Crystal & Space group & Method & Atomic volume [Å^3/atom] \\
\hline
PtNiAl$_2$ & Fm$\bar{3}$m & r²SCAN & 13 \\